Calculations on the reaction O-H* + Ru(EtCp)(dmpd) → O-Ru(EtCp)* + Hdmpd (Ru(EtCp)(dmpd) = (2,4-dimethylpentadienyl)(ethylcyclopentadienyl)ruthenium) on amorphous SiO₂ surface with an OH density of 4.1 nm⁻² (1.45 nm² cell, gas at 10 Pa) with transition-state theory on rev-vdW-DF2//r2SCAN+rVV10 (remark: this method missed its lab check on sticking probabilities; an approximate top, which may be no true saddle; one patch of a glass that a learned potential made; the product can fall back, so it assumes a further step that takes 1 s; the slab has a lower form) yield a log10 of the net rate per site in s⁻¹, ignoring competing reactions (150 °C) of -5.4, a log10 of the net rate per site in s⁻¹, ignoring competing reactions (250 °C) of -3.9, a log10 of the net rate per site in s⁻¹, ignoring competing reactions (350 °C) of -2.5 and a log10 of the net rate per site in s⁻¹, ignoring competing reactions (450 °C) of -1.4.

With transition-state theory on rev-vdW-DF2//r2SCAN+rVV10, we obtain for the reaction HfI4 → HfI3* + I* at a full inhibitor layer of trimethoxy(propyl)silane (bound by Si(nPr)(OMe)3 → SiC6H15O3* + ½ H2; 1.9 per nm²) on bare ruthenium(0001) (1.57 nm² cell, gas at 10 Pa) (remark: not checked against measurements; from a constrained structure, not a true saddle; other bonds change too; the inhibitors move aside, over an unknown barrier; the top may be a constrained point on the way into the layer; with estimated vibrations) a log10 of the net rate per site in s⁻¹, ignoring competing reactions (150 °C) of 3.5, a log10 of the net rate per site in s⁻¹, ignoring competing reactions (250 °C) of 2.8 and a log10 of the net rate per site in s⁻¹, ignoring competing reactions (350 °C) of 2.2.

Calculations on the reaction [C5H7O2]* + Hf(NEtMe)4 → NEtMe* + [C5H7O2]Hf(NEtMe)3* (Hf(NEtMe)4 = tetrakis(ethylmethylamido)hafnium) at a full inhibitor layer of acetylacetone (enol) (bound by Hacac → C5H7O2* + ½ H2; 2.7 per nm²) on bare tungsten(110) (1.48 nm² cell, gas at 10 Pa) with transition-state theory on rev-vdW-DF2//r2SCAN+rVV10 (remark: not checked against measurements; from a constrained structure, not a true saddle; the final products' energy is unknown; with estimated vibrations) yield a log10 of the net rate per site in s⁻¹, ignoring competing reactions (150 °C) of -58.1, a log10 of the net rate per site in s⁻¹, ignoring competing reactions (250 °C) of -48.4 and a log10 of the net rate per site in s⁻¹, ignoring competing reactions (350 °C) of -41.7.

Calculations on the reaction [C2F3O2]* + Mo(CO)6 → [C2F3O2]Mo(CO)5* + CO at a full inhibitor layer of CF3COOH (bound by CF3COOH + OH* → C2O2F3* + H2O; 3.6 per nm²) on amorphous Al₂O₃ surface with an OH density of 7.2 nm⁻² (1.11 nm² cell, gas at 10 Pa) with transition-state theory on ωB97M-V//r2SCAN+rVV10 (remark: not checked against measurements; an unconfirmed saddle; one patch of a glass that a learned potential made; the separated products may be too high; the slab has a lower form; with estimated vibrations) yield a log10 of the net rate per site in s⁻¹, ignoring competing reactions (150 °C) of -10.3, a log10 of the net rate per site in s⁻¹, ignoring competing reactions (250 °C) of -8.3 and a log10 of the net rate per site in s⁻¹, ignoring competing reactions (350 °C) of -6.9.

Calculations on the reaction C2H5O* + H2 → EtOH + H* at a full inhibitor layer of ethanol (bound by EtOH + OH* → C2H5O* + H2O; 5.9 per nm²) on amorphous HfO2 with 6.7 OH per nm² (1.19 nm² cell, gas at 10 Pa) with transition-state theory on HSE06-D3(BJ)//r2SCAN+rVV10 (remark: r2SCAN+rVV10 missed its lab check on layers' densities and losses; one patch of a glass that a learned potential made; the reference surface relaxed to a lower form) yield a log10 of the net rate per site in s⁻¹, ignoring competing reactions (150 °C) of -11.1, a log10 of the net rate per site in s⁻¹, ignoring competing reactions (250 °C) of -8.0, a log10 of the net rate per site in s⁻¹, ignoring competing reactions (350 °C) of -6.2 and a log10 of the net rate per site in s⁻¹, ignoring competing reactions (450 °C) of -4.9.

Calculations on the reaction N-H* + Mo(C6H6)2 → N-Mo(C6H6)(C6H6·H)* on β-Si₃N₄(0001) surface terminated with 6.0 OH nm⁻² and 6.0 NH nm⁻² (1.50 nm² cell, gas at 10 Pa) with transition-state theory on rev-vdW-DF2//r2SCAN+rVV10 (remark: this method missed its lab check on sticking probabilities; a higher saddle may lie on the way; a lower path may exist; a structure isn't fully relaxed; from a constrained structure, not a true saddle; its electronic state is in doubt; the path runs on past a lower product; the path was followed in a higher electronic state; the product can fall back, so it assumes a further step that takes 1 s; the saddle may be that of another motion; the slab has a lower form; with estimated vibrations) yield a log10 of the net rate per site in s⁻¹, ignoring competing reactions (150 °C) of -39.1, a log10 of the net rate per site in s⁻¹, ignoring competing reactions (250 °C) of -34.2, a log10 of the net rate per site in s⁻¹, ignoring competing reactions (350 °C) of -30.9 and a log10 of the net rate per site in s⁻¹, ignoring competing reactions (450 °C) of -28.5.

With transition-state theory on r2SCAN+rVV10, we obtain for the reaction Ru(PhEt)(Et-chd) → Ru(PhEt)* + Et-chd* (Ru(PhEt)(Et-chd) = (1-ethyl-1,4-cyclohexadiene)(ethylbenzene)ruthenium) at a full inhibitor layer of trimethoxy(propyl)silane (bound by Si(nPr)(OMe)3 → SiC5H13O2* + CH3O*; 1.7 per nm²) on bare TiN(100) (1.78 nm² cell, gas at 10 Pa) (remark: not checked against measurements; from a constrained structure, not a true saddle; its electronic state is in doubt; the final products' energy is unknown; with estimated vibrations) a log10 of the net rate per site in s⁻¹, ignoring competing reactions (150 °C) of -44.5, a log10 of the net rate per site in s⁻¹, ignoring competing reactions (250 °C) of -36.3 and a log10 of the net rate per site in s⁻¹, ignoring competing reactions (350 °C) of -30.6.

With transition-state theory on HSE06-D3(BJ)//r2SCAN+rVV10, we obtain for the reaction OH* + EtOH → OEt* + H2O (EtOH = ethanol) on amorphous TiO₂ surface with an OH density of 4.1 nm⁻² (1.46 nm² cell, gas at 10 Pa) (remark: r2SCAN+rVV10 missed its lab check on sticking probabilities; a lower path may exist; one patch of a glass that a learned potential made; the saddle may be that of another motion) a log10 of the net rate per site in s⁻¹, ignoring competing reactions (150 °C) of 2.3, a log10 of the net rate per site in s⁻¹, ignoring competing reactions (250 °C) of 2.6, a log10 of the net rate per site in s⁻¹, ignoring competing reactions (350 °C) of 2.8 and a log10 of the net rate per site in s⁻¹, ignoring competing reactions (450 °C) of 2.8.

With transition-state theory on rev-vdW-DF2//r2SCAN+rVV10, we obtain for the reaction Hf(NMe2)4 → Hf(NMe2)3* + NMe2* (Hf(NMe2)4 = tetrakis(dimethylamido)hafnium) at a full inhibitor layer of butanethiol (bound by BuSH → C4H9S* + ½ H2; 6.1 per nm²) on bare copper(111) (1.48 nm² cell, gas at 10 Pa) (remark: not checked against measurements; a surface atom is drawn up, over an unknown barrier; from a constrained structure, not a true saddle; its electronic state is in doubt; the final products' energy is unknown; with estimated vibrations) a log10 of the net rate per site in s⁻¹, ignoring competing reactions (150 °C) of -47.0, a log10 of the net rate per site in s⁻¹, ignoring competing reactions (250 °C) of -39.0 and a log10 of the net rate per site in s⁻¹, ignoring competing reactions (350 °C) of -33.6.

With transition-state theory on optB88-vdW//r2SCAN+rVV10, we obtain for the reaction Mo(NtBu)2(NMe2)2 → Mo(NtBu)(NMe2)2* + NtBu* (Mo(NtBu)2(NMe2)2 = bis(tert-butylimido)bis(dimethylamido)molybdenum) at a full inhibitor layer of butylphosphonic acid (bound by BuPO3H2 → PC4H10O3* + ½ H2; 5.9 per nm²), less one molecule per cell, on bare molybdenum(110) (1.54 nm² cell, gas at 10 Pa) (remark: not checked against measurements; a structure isn't fully relaxed; a surface atom is drawn up, over an unknown barrier; from a constrained structure, not a true saddle; its electronic state is in doubt; the final products' energy is unknown; the reference layer relaxed to a lower form; with estimated vibrations) a log10 of the net rate per site in s⁻¹, ignoring competing reactions (150 °C) of -81.8, a log10 of the net rate per site in s⁻¹, ignoring competing reactions (250 °C) of -67.4 and a log10 of the net rate per site in s⁻¹, ignoring competing reactions (350 °C) of -57.6.